* CuMg30ZnO32 (P4/mmm): HSE06 calculated band gap E_g 3.38 eV
* Al2TeO6 (Pnnm): r2SCAN r²SCAN bandgap excluding SOC 3.84 eV